DFT results

r²SCAN gives MgRu5 (space group C2/m) a heat of formation of 0.04 eV atom⁻¹. r2SCAN+rVV10 predicts that PtSb4Zr2 (space group P21/m) has a mass per unit volume of 8.97 g/cc, an energy relative to the most stable decomposition products of 173 meV atom⁻¹, an E_coh per atom of 4.76 eV atom⁻¹ and a DOS at E_F of 0.40 per eV per atom. r2SCAN+rVV10 gives VSbP (space group Pmm2) a mass per unit volume of 6.04 g/cc, an energy relative to the most stable decomposition products of 48 meV atom⁻¹, an E_coh per atom of 4.33 eV atom⁻¹ and a DOS at E_F of 0.29 per eV per atom. r2SCAN+rVV10 gives FeGePdS4Sn (space group P63mc) a maximum magnetic moment on an individual atom of 3.21 μB, a spontaneous magnetization of 0.00 T, a magnitude of the spin polarisation of the Fermi-level density of states of 0.00 % and a min(E_non-FM) − E_FM of -275 meV per magnetic atom. r²SCAN gives ZnScMoS4 (space group Imma) a bulk modulus K of 87 GPa. r2SCAN+rVV10 predicts that La2O5Sb (space group P-1) has a calculated direct gap E_g^dir of 3.10 eV. r²SCAN predicts that CFeMn2Nb3 (space group Fd-3m) has a calculated bandgap of 0.00 eV. r²SCAN gives Ba2O6Ru (space group P-1) (remark: the magnetic order is undecided) a maximum magnetic moment on an individual atom of 0.83 μB, a spontaneous magnetization of 0.00 T and a min(E_non-FM) − E_FM of -1 meV per magnetic atom.